compound & symmetry & system & method & volume [Å³ per atom] \\
\hline
Ni11Ga9 & P4/m & no spin & DFT (r2SCAN) & 11.8 \\